- ZnCdSeTe (space group Pmm2, No. 25), -1% equibiaxial strain in (001): DFT-LDA energy relative to the unstrained cell 1.115 meV/atom, mean in-plane stress, positive in tension -0.622 GPa
- Mo3Ir (space group Pm-3n), +0.75% biaxial strain in the (110) plane: PET-OMat-S (machine-learned potential) energy relative to the unstrained cell 1.822 meV/atom, mean in-plane stress, positive in tension 2.490 GPa
- Ni3SeO6 (space group R3, No. 146), +1% (10-10) biaxial strain, out-of-plane dimension fixed: PET-OMat-S (machine-learned potential) (remark: not the ground state) energy relative to the unstrained cell 2.188 meV/atom, mean in-plane stress, positive in tension 3.420 GPa
- sodium hexafluoroscandate (space group P21/c, No. 14), -1% equibiaxial strain in (001): PET-OMat-S (machine-learned potential) energy relative to the unstrained cell 0.755 meV/atom, mean in-plane stress, positive in tension -0.877 GPa